crystal	case	functional	remark	result
clean Co(0001)	surface Co atom (bonded to 9 Co, and to 2 C of the adsorbate; 0.1 Å above the adsorbate-free surface's top heavy atom; one of 2 alike) beside reacted thiophene (rearranged), coverage 1.19 per nm²	PBEsol ΔSCF on r2SCAN+rVV10 geometries	its lab check passed, but had no case like this; other products may be lower; about the mean of a spin-split line	core-level Co 2p3/2 binding-energy shift (relative to the substrate's own line) -0.03 eV
clean Si-Co-Si trilayer-terminated CoSi₂(111)	surface Co atom (bonded to 7 Si, and to C of the adsorbate; 0.4 Å below the adsorbate-free surface's top heavy atom) beside reacted EtCOOH (split into C3H5O (on Co and Si) and OH (on Si)), coverage 0.91 per nm²	r2SCAN ΔSCF on r2SCAN+rVV10 geometries	its lab check passed, but had no case like this; other products may be lower	core-level Co 2p3/2 binding-energy shift (relative to the substrate's own line) 0.40 eV; initial-state part of the Co 2p3/2 shift (relative to the substrate's own line) 0.44 eV; final-state (screening) part of the Co 2p3/2 shift (relative to the substrate's own line) -0.04 eV